Calculated properties

the FeIr2Rh(100) surface (space group I4/mmm) (5.7-Å-thick slab) was studied in TM (remark: doubtful: it includes the strain energy of another functional's geometry), where its E_surf equals 3.34 J/m2.
Within BEEF-vdW, the Cd2Zn3S2Se3(100) surface (space group Imm2) (6.0-Å-thick slab) (remark: doubtful: it includes the strain energy of another functional's geometry) is found to have an E_surf of 0.39 J/m2.
the Sc6IrSb2(10-10) surface (space group P-62m) (13.2-Å-thick slab) was studied in HSE12 (remark: doubtful: it includes the strain energy of another functional's geometry), where its E_surf equals 0.94 J/m2.
the Ti5IrGa2(100) surface (space group I4/mmm) (4.5-Å-thick slab) was studied in r2SCAN meta-GGA, where its E_surf equals 1.81 J/m2.